Ti at the Σ3 (111)[1-10] symmetric tilt grain boundary (coherent twin) in fcc Al, substituting for Al, 2.89 solute atoms per nm²
functional: LAK + Landauer transport
remark: the same calculation in r2SCAN missed its lab check on pure metals' clean boundaries; the solute hardly binds there; the solute's site lies off the boundary plane; may not be converged
solute-induced increase in specific grain boundary resistance: 0.334 fΩ m²
RA product: 0.468 fΩ m²
mean electron reflection probability: 39.1 %
Landauer G/A: 0.8354 ×10¹⁵ S/m²

Σ3 (111)[1-10] symmetric tilt grain boundary of CsCl-structured RuAl with substitutional Mg on Al sites, 3.24 solutes per nm² of boundary
functional: r2SCAN + Landauer transport
remark: this method missed its lab check on pure metals' clean boundaries; may not be converged
solute-induced increase in specific grain boundary resistance: -0.22 fΩ m²
RA product: 1.28 fΩ m²
mean electron reflection probability: 64.0 %
Landauer G/A: 0.4997 ×10¹⁵ S/m²

zinc-containing Σ = 5 (001) twist boundary in face-centred cubic Ir, solute in place of Ir, solute density per area 1.35 nm⁻²
functional: LAK + Landauer transport
remark: the same calculation in r2SCAN missed its lab check on pure metals' clean boundaries; may not be converged
solute-induced increase in specific grain boundary resistance: 0.099 fΩ m²
RA product: 0.722 fΩ m²
mean electron reflection probability: 59.0 %
Landauer G/A: 0.8170 ×10¹⁵ S/m²

Ta at the Σ3 (112)[1-10] symmetric tilt grain boundary (coherent twin) in bcc W, substituting for W, 1.36 solute atoms per nm²
functional: LAK + Landauer transport
remark: the same calculation in r2SCAN missed its lab check on pure metals' clean boundaries; the solute hardly binds there; the solute's site lies off the boundary plane; may not be converged
solute-induced increase in specific grain boundary resistance: 0.060 fΩ m²
RA product: 1.16 fΩ m²
mean electron reflection probability: 46.0 %
Landauer G/A: 0.3951 ×10¹⁵ S/m²

W occupying Ti sites at the (131) twin plane in C54 TiSi<sub>2</sub>, 1.37 solute atoms per nm², axes named a < b < c
functional: PBEsol + Landauer transport
remark: the same calculation in r2SCAN missed its lab check on pure metals' clean boundaries; the solute hardly binds there; the solute's site lies off the boundary plane; may not be converged
solute-induced increase in specific grain boundary resistance: 0.26 fΩ m²
RA product: 2.18 fΩ m²
mean electron reflection probability: 57.6 %
Landauer G/A: 0.2644 ×10¹⁵ S/m²

Mg replacing Al at the Σ = 11 (113)[1-10] symmetrical tilt grain boundary in Cu3Au-type Al<sub>3</sub>Sc, 1.81 solutes per nm² of boundary
functional: PBEsol + Landauer transport
remark: the same calculation in r2SCAN missed its lab check on pure metals' clean boundaries; may not be converged
solute-induced increase in specific grain boundary resistance: -0.070 fΩ m²
RA product: 1.65 fΩ m²
mean electron reflection probability: 48.6 %
Landauer G/A: 0.2953 ×10¹⁵ S/m²

W-containing symmetric tilt CSL boundary Σ13 (431)[-111] in fcc-Cu, solute in place of Cu, solute density per area 1.02 nm⁻²
functional: r2SCAN + Landauer transport
remark: this method missed its lab check on pure metals' clean boundaries; may not be converged
solute-induced increase in specific grain boundary resistance: 0.265 fΩ m²
RA product: 0.407 fΩ m²
mean electron reflection probability: 32.0 %
Landauer G/A: 0.7868 ×10¹⁵ S/m²

Sn substituting for Ni at the (011) twin boundary in MnP-type NiSi, 1.51 solute atoms per nm²
functional: PBEsol + Landauer transport
remark: the same calculation in r2SCAN missed its lab check on pure metals' clean boundaries; may not be converged
solute-induced increase in specific grain boundary resistance: 0.030 fΩ m²
RA product: 1.81 fΩ m²
mean electron reflection probability: 50.8 %
Landauer G/A: 0.2802 ×10¹⁵ S/m²